Compound; Case; Method; Remark; NQCC C_Q for Ga-71 [MHz]; Electric field gradient asymmetry parameter
a-InGaZnO4; "Ga atom (bonded to 4 O; 3.72 Å from the defect) at an O vacancy (charge 0; the missing O was bonded to 1 Ga and 3 Zn; nearest metals Ga at 1.5 Å, Zn at 1.5 Å, Zn at 2.6 Å, Zn at 2.7 Å and Ga at 3.6 Å)"; r²SCAN; "such values missed their lab check; a learned potential made the glass"; 8.6; 0.67